Calculated properties

formula & system & method & remark & isotropic ²⁹Si hyperfine coupling a [MHz] & axial ²⁹Si hyperfine coupling b (A∥ = a + 2b) [MHz] \\
\hline
Si-I & Pt$_\text{Si}$-Na$_\text{i}$, charge 0, spin 1/2, about C1 symmetry, nucleus: Si with 3 Si at 2.28 to 2.50 Å, 1 Pt at 2.37 Å and 1 Na at 2.56 Å, 2.37 Å from the atom with the most spin & PBEsol on HSE06 geometries & the ground state is unsure; the isotropic part lacks core polarization & -19.9 & -4.01 \\
3C-SiC & P$_\text{Si}$-H$_\text{i}$, 3C polytype, charge +1, spin 1/2, about C3v symmetry, nucleus: Si with 4 C at 1.87 to 1.92 Å, 3.15 Å from the atom with the most spin, mean of 6 alike & hybrid DFT (HSE06) & this charge is never the stable one; the isotropic part lacks core polarization & -7.35 & -1.55 \\